Simulation summary

According to LAK on r2SCAN geometries, an O atom (bonded to 1 In and 2 Ga at 1.84 to 2.14 Å) in a-InGaZnO4 (cooling rate 270 K/ps) (quenched structure 7, no defects) (remark: such values missed their lab check; a learned potential made the glass) has a ¹⁷O quadrupolar coupling constant C_Q of 5.31 MHz.